DFT results

borosilicate glass with 4 B per 15 Si and one extra Rh atom, total charge +3, EF halfway between the band edges, sample mean over cells with the metal at each cell's lowest-energy site by HSE06 on r2SCAN geometries (remark: not checked against measurements; the glass is a bond-switching model) -> incorporation energy relative to an isolated Rh atom 5.56 eV